## InGaZnO4 in the amorphous phase, O atom (bonded to 3 In and 1 Zn; 3.13 Å from the defect) at an O vacancy (charge 0; the missing O was bonded to 2 In and 1 Zn; nearest metals In at 1.7 Å, In at 2.0 Å, Zn at 2.6 Å, Ga at 3.4 Å and Ga at 3.7 Å)
r2SCAN results
remark: such values missed their lab check; a learned potential made the glass
oxygen-17 quadrupolar coupling C_Q: -1.61 MHz
η (EFG): 0.42